gas-phase reaction AlMeF2 → AlF2 + Me by ωB97M(2)//PBE0-D3(BJ) (remark: not checked against measurements) => bond dissociation enthalpy at 298 K 355.4 kJ/mol
gas-phase reaction ZnH(NEt2) → ZnH + NEt2 by ωB97M-V//PBE0-D3(BJ) (remark: not checked against measurements; unsure, as CCSD(T) disagrees) => bond dissociation enthalpy at 298 K 298.3 kJ/mol, Gibbs energy of reaction at 298 K and 1 bar 249 kJ/mol, Gibbs energy of reaction at 500 K and 1 bar 216 kJ/mol, Gibbs energy of reaction at 700 K and 1 bar 184 kJ/mol
gas-phase reaction TeCl(OH) → TeCl + OH by ωB97M-V//PBE0-D3(BJ) (remark: not checked against measurements; spin-orbit coupling is treated only roughly) => bond dissociation enthalpy at 298 K 262.1 kJ/mol, Gibbs energy of reaction at 298 K and 1 bar 224 kJ/mol, Gibbs energy of reaction at 500 K and 1 bar 198 kJ/mol, Gibbs energy of reaction at 700 K and 1 bar 172 kJ/mol
gas-phase reaction SiF4(NMe3) → SiF4 + NMe3 by PBE0-D3(BJ) (remark: not checked against measurements) => bond dissociation enthalpy at 298 K 47.2 kJ/mol, reaction entropy at 298 K and 1 bar 169 J/(mol K)
gas-phase reaction Y(OAc)3 → Y(OAc)2 + OAc by ωB97M-V//PBE0-D3(BJ) (remark: not checked against measurements; the functionals disagree widely) => bond dissociation enthalpy at 298 K 606.7 kJ/mol, Gibbs energy of reaction at 298 K and 1 bar 552 kJ/mol, Gibbs energy of reaction at 500 K and 1 bar 513 kJ/mol, Gibbs energy of reaction at 700 K and 1 bar 474 kJ/mol
gas-phase reaction ScCl3(SMe2) → ScCl3 + Me2S by PBE0-D3(BJ) (remark: not checked against measurements) => bond dissociation enthalpy at 298 K 132.3 kJ/mol, reaction entropy at 298 K and 1 bar 151 J/(mol K)
gas-phase reaction WOBr4 → WOBr3 + Br by CCSD(T)//PBE0-D3(BJ) => bond dissociation enthalpy at 298 K 201.2 kJ/mol
gas-phase reaction GaCl2I → GaClI + Cl by PBE0-D3(BJ) (remark: not checked against measurements) => bond dissociation enthalpy at 298 K 385.8 kJ/mol, reaction entropy at 298 K and 1 bar 140 J/(mol K)
gas-phase reaction Mo(C4H6)(CO)4 → Mo(C4H6)(CO)3 + CO, C4H6: butadiene by PBE0-D3(BJ) (remark: this method missed its lab check) => bond dissociation enthalpy at 298 K 141.0 kJ/mol, reaction entropy at 298 K and 1 bar 156 J/(mol K)
the gas-phase reaction La(acnac)3 → La(acnac)2 + acnac, acnac: 4-methylamino-3-penten-2-onato by PBE0-D3(BJ) (remark: not checked against measurements; the functionals disagree widely) => bond dissociation enthalpy at 298 K 441.5 kJ/mol, reaction entropy at 298 K and 1 bar 208 J/(mol K)
the gas-phase reaction HfCp(OEt)3 → HfCp(OEt)2 + OEt by CCSD(T)//PBE0-D3(BJ) (remark: not checked against measurements) => bond dissociation enthalpy at 298 K 479.1 kJ/mol
the gas-phase reaction InH2(OiPr) → InH(OiPr) + H by ωB97M(2)//PBE0-D3(BJ) (remark: not checked against measurements) => bond dissociation enthalpy at 298 K 291.5 kJ/mol